DFT results

We ran rev-vdW-DF2 on r²SCAN+rVV10 geometries on the reaction Si-C + H2S → Si-SH + H-C of one molecule with one Si-C bond in Si32C16O48H32 supercell representing OSG (SiCOH) with one CH2 bridge per three oxygen bridges (lowest obtained in a survey of bonds of the same type) (remark: barely checked against measurements; the glass is a bond-switching model; probably about 0.2 eV too low, to judge by coupled cluster on molecules) and found that its barrier height ΔE‡ relative to the infinitely separated molecule and glass is 1.74 eV.
We ran PBE0-D3(BJ) on r²SCAN+rVV10 geometries on the reaction Al-O + HBr → Al-Br + H-O of one molecule with one Al-O bond in amorphous Al3O3N network (one typical 1.84 Å Al–O bond, bonded neighbours: 4 O and 1 N for the target Al, 3 Al for the outgoing O, whose back-bonds lie at 95° and 122° to the bond) (remark: barely checked against measurements; a learned potential made the glass; other bonds change too; probably about 0.2 eV too low, to judge by coupled cluster on molecules; the search is unsure in glasses with a metal; the attacked bond doesn't fully break) and found that its barrier height ΔE‡ relative to the infinitely separated molecule and glass is 4.01 eV and its E_act with respect to the molecule's most favorable state next to the bond is 0.47 eV.
When the reaction Si-N + HCl → Si-Cl + H-N of one molecule with one Si-N bond in silicon-rich amorphous SiN:H containing 13 at.% hydrogen (modeled as Si52N56H16) (arithmetic mean across 3 typical bonds) is calculated with PBE0-D3(BJ) on r²SCAN+rVV10 geometries (remark: barely checked against measurements; the glass is a bond-switching model; probably about 0.2 eV too low, to judge by coupled cluster on molecules; many such bonds gave no path; at some sites the attacked bond doesn't fully break; at some sites a higher saddle may lie on the way), the barrier height ΔE‡ relative to the infinitely separated molecule and glass is 1.66 eV and the E_act with respect to the molecule's most favorable state next to the bond is 1.57 eV.
When the etch step (*Si)2(*SiCl)SiCl + Cl(g) → (*Si)(*SiCl)SiCl2 + *Si• (Cl• breaking the Si-Si back bond; biaxially strained by +2%) on (2×1) Si(100) with Cl on every dimer atom, one each (A = 1.23 nm² per surface cell) is calculated with rev-vdW-DF2//r²SCAN+rVV10 (remark: r2SCAN+rVV10 missed its lab check on barriers; a barrierless path may exist; semilocal DFT tends to lower or remove radicals' barriers; the saddle may be that of another motion; without the halogen atom's spin-orbit coupling), the ΔE_TS (relative to the separated reactants) is -0.39 eV.